First-principles data

Si lattice sites left vacant at random in MoSi<sub>2</sub> (molybdenum disilicide) (I4/mmm) (3.2 per 100 lattice sites, or 5% of the Si sites) was studied in DFT (PBEsol), where its shortest Mo–Mo distance equals 3.10 Å, its minimum Mo–Si nearest-neighbor distance equals 2.51 Å and its shortest Si–Si distance equals 2.51 Å.